{"compound": "HfN4VZr2", "space_group": "Cm, monoclinic", "method": "MACE-MPA-0 (machine-learned potential)", "heat of formation [eV per atom]": -1.55}
{"compound": "GaLiS4Zn2", "space_group": "I-42m, tetragonal", "method": "MACE-MPA-0+D3(BJ) (machine-learned potential)", "heat of formation [eV per atom]": -1.01}
{"compound": "Co3GaMn2S8", "space_group": "R-3m, rhombohedral", "method": "DFT (r2SCAN)", "remark": "not the ground state", "heat of formation [eV per atom]": -0.73}
{"compound": "WMoRuCo", "space_group": "Pmm2", "method": "DFT (r2SCAN)", "heat of formation [eV per atom]": 0.18}
{"compound": "GeH3Br", "space_group": "Cmc21", "method": "r2SCAN+D3(BJ)", "heat of formation [eV per atom]": -0.19}
{"compound": "AsHf6Sn2", "space_group": "P-62m, hexagonal", "method": "PET-OMat-S (machine-learned potential)", "heat of formation [eV per atom]": -0.48}
{"compound": "AsBi2Mg6N", "space_group": "Fm-3m, cubic", "method": "DFT (r2SCAN)", "heat of formation [eV per atom]": -0.56}
{"compound": "Pd3Si", "space_group": "Pm-3m, cubic", "method": "DFT (r2SCAN)", "heat of formation [eV per atom]": -0.39, "measured": "Pd3Si (Pnma): formation enthalpy -253 kJ/mol (298 K)"}
{"compound": "Br6In2KSc", "space_group": "R3, rhombohedral", "method": "DFT-PBEsol", "heat of formation [eV per atom]": -1.41}
{"compound": "Au6ScZn", "space_group": "P4/mmm, tetragonal", "method": "hybrid DFT (HSE06)", "heat of formation [eV per atom]": -0.33}
{"compound": "InO3Ti4", "space_group": "P63/mmc, hexagonal", "method": "SCAN", "remark": "doubtful: it includes the strain energy of another functional's geometry", "heat of formation [eV per atom]": -2.02}
{"compound": "CoH6NaRb2", "space_group": "P-3m1, trigonal", "method": "BEEF-vdW", "heat of formation [eV per atom]": -0.17}
{"compound": "Mn3Mo", "space_group": "Cmcm, orthorhombic", "method": "DFT (r2SCAN)", "remark": "doubtful: it includes the strain energy of another functional's geometry", "heat of formation [eV per atom]": 0.26}
{"compound": "BrI3O2Ru2", "space_group": "C2, monoclinic", "method": "vdW-DF-cx", "remark": "doubtful: it includes the strain energy of another functional's geometry", "heat of formation [eV per atom]": -0.73}
{"compound": "Sc3Sn", "space_group": "Pm-3m, cubic", "method": "DFT (LDA)", "heat of formation [eV per atom]": -0.50}
{"compound": "V3CAs", "space_group": "Cmcm", "method": "DFT (LDA)", "remark": "doubtful: it includes the strain energy of another functional's geometry", "heat of formation [eV per atom]": -0.58}